First-principles data

formula	symmetry	case	method	remark	result
K3ScTa2O9	P-3m1	Zr substituting for Ta, 1 in 6	GGA-PBEsol	-	density of states within about 0.4 eV of the Fermi level 0.642 states/eV per atom
Y2CuNi3Ge4	P-4m2	V_Ge× (site 1 of 3), 30-atom cell, chemical potentials of the pure elements	GGA-PBEsol	-	formation energy 1.9 eV
B2S2O9	C2	sheet, 2 layers	SOGGA	-	theoretical band gap 7.3 eV
PtCoGe	-	(010) thin film, roughly 9 angstroms thick, using the ordered phase's crystallographic axes, outermost cobalt atoms replaced by nickel	r²SCAN	doubtful	work function 5.0 eV
Al3As2Sb	P63mc	-	LDA	doubtful: it includes the strain energy of another functional's geometry	formation energy -0.4 eV/atom
Zr4NbC5	I4/mmm	W_Zr (site 2 of 2), 5% W doping	r²SCAN	-	lattice constant a 3.287 Å; lattice constant c 23.21 Å; mean distance from the doped site to its 6 nearest neighbours 2.234 Å; change in volume per atom -1.076 %
Mg2GeO4	Fddd	(001) surface, d_slab = 5.4 Å	r²SCAN	-	electron affinity 3.3 eV
TiSnSSe3	P3m1	V_Sn× (next to 3 S and 3 Se), 36-atom cell, chemical potentials of the pure elements	HSE06+D3(BJ)	doubtful: it includes the strain energy of another functional's geometry	formation energy 2.3 eV
Sr3Cu3Zn8	Immm	Al_Zn (4-fold site), 6.25% Al doping	r²SCAN	-	density of states within about 0.4 eV of the Fermi level 0.416 states/eV per atom
NiGe	-	(10-10) film, about 10 Å thick, with Co for the outermost Ni	r²SCAN	-	density of states within about 0.2 eV of the Fermi level 0.698 states/eV per atom
LaSn	-	(001) thin film, ~13 Å thick	GGA-PBEsol	-	work function 3.2 eV
Mg3ZnIn2	P4/mmm	-	r²SCAN	-	formation energy -0.1 eV/atom